## AlI adsorbed on the Al/Rh-terminated RhAl(110) surface
rev-vdW-DF2 results
minimum adsorbate–surface Al–Rh distance: 2.43 angstrom
nearest-neighbor distance from adsorbate Al to surface Al: 2.88 angstrom
d_Al–I of the adsorbed species: 2.48 angstrom

## Al(N(CH3)3) adsorbed on Rh(111) precovered with 11.9 AlF per nm², 1.01 nm² surface supercell
rev-vdW-DF2 results
remark: the layer rearranges into a higher form than its reference, and a lower one may exist; the search may have missed a lower arrangement of the layer
minimum adsorbate–surface Al–Rh distance: 2.60 angstrom
d_Al–N of the adsorbed species: 2.47 angstrom
d_C–N of the adsorbed species: 1.48 angstrom